Simulation summary

Q: What does r2SCAN+rVV10 give for monoclinic HgGa4Sb4Te (space group Cm, No. 8)?
A: The ΔHf is -0.19 eV atom⁻¹.

Q: What does rev-vdW-DF2 give for monoclinic GeAs (space group C2/m)?
A: The ΔHf is -0.04 eV atom⁻¹.

Task: estimate the DFT (r2SCAN) result for orthorhombic SrAg2GeS4 (space group I222, No. 23).
Answer: ΔHf -0.89 eV atom⁻¹

Q: What does r2SCANh give for triclinic ScMoO4 (space group P-1, No. 2)?
A: The ΔHf is -2.80 eV atom⁻¹.